Calculated properties

B20 PtAl (P2$_1$3), +1% strain applied along the [110] axis by PBEsol → near-Fermi-level density of states (DOS, window half-width ≈ 0.2 eV) 0.203 states/eV per atom, strain energy E$_s$ 0.944 meV/atom, σ$_{uniaxial}$ (tensile > 0) 2.053 GPa
CsZrI$_3$ (P6$_3$/mmc) by LDA → near-Fermi-level density of states (DOS, window half-width ≈ 0.2 eV) 0.614 states/eV per atom